| compound | case | method | remark | result |
|---|---|---|---|---|
| O-adsorbed GaAs(110) (θ = 17.7 O/nm², initially adsorbate-free surface) | reaction 1/2 O2(g) → O(surface), A = 1.35 nm² per surface cell | r2SCAN+rVV10 | this method missed its lab check on metals; a rebuilt layer, which a real surface needn't reach | ΔEr averaged over coverage from 0 to this value -2.49 eV; average ΔE of reaction over the coverage range from 13.3 per nm² to the present coverage -2.29 eV |
| clean W(110) surface after uptake of 7.1 N atoms/nm² | reaction 1/2 N2(g) → N(surface), A = 0.85 nm² per surface cell | rev-vdW-DF2//r2SCAN+rVV10 | r2SCAN+rVV10 missed its lab check | ΔEr averaged over coverage from 0 to this value -1.85 eV; average ΔE of reaction over the coverage range from 4.7 per nm² to the present coverage -1.58 eV |
| (11-20) face of 4H-SiC, initially bare, after uptake of 3.7 O per square nanometre | reaction 1/2 O2(g) → O(surface), A = 1.07 nm² per surface cell | RPBE//r2SCAN+rVV10 | r2SCAN+rVV10 missed its lab check on metals; a lower structure may exist; a rebuilt layer, which a real surface needn't reach | ΔEr averaged over coverage from 0 to this value -3.74 eV; average ΔE of reaction over the coverage range from 0.9 per nm² to the present coverage -4.14 eV |
| clean Nb(110) surface after uptake of 9.8 Br atoms/nm² | reaction Br(g) → Br(surface), A = 0.92 nm² per surface cell | r2SCAN+rVV10 | this method missed its lab check | ΔEr averaged over coverage from 0 to this value -4.02 eV |
| clean Au(111) surface after uptake of 20.6 Cl atoms/nm² | reaction 1/2 Cl2(g) → Cl(surface), A = 0.87 nm² per surface cell | rev-vdW-DF2//r2SCAN+rVV10 | r2SCAN+rVV10 missed its lab check; a lower structure may exist; a rebuilt layer, which a real surface needn't reach | ΔEr averaged over coverage from 0 to this value -0.62 eV; average ΔE of reaction over the coverage range from 13.7 per nm² to the present coverage -0.40 eV |
| GaN(0001) (initially 0.75 ML NH2 + 0.25 ML NH3 filling the Ga top sites) with 5.7 Cl atoms per nm² in place of NH2 | reaction NH2(surface) + HCl(g) → Cl(surface) + NH3(g), A = 1.05 nm² per surface cell | rev-vdW-DF2//r2SCAN+rVV10 | not checked against measurements; the polar slab has an unscreened field | ΔEr averaged over coverage from 0 to this value -0.95 eV; average ΔE of reaction over the coverage range from 2.9 per nm² to the present coverage -0.79 eV |
| Br-adsorbed InP(110) (θ = 4.1 Br/nm², initially adsorbate-free surface) | reaction HBr(g) → Br(surface) + 1/2 H2(g), A = 1.47 nm² per surface cell | HSE06//r2SCAN+rVV10 | r2SCAN+rVV10 missed its lab check on metals; a rebuilt layer, which a real surface needn't reach | ΔEr averaged over coverage from 0 to this value -0.99 eV |
| H-terminated Si(110) (one H per top Si atom) with 9.6 H per nm² replaced by I | reaction H(surface) + 1/2 I2(g) → I(surface) + 1/2 H2(g), A = 1.25 nm² per surface cell | r2SCAN+rVV10 | this method missed its lab check on metals; a rebuilt layer, which a real surface needn't reach | ΔEr averaged over coverage from 0 to this value -0.56 eV |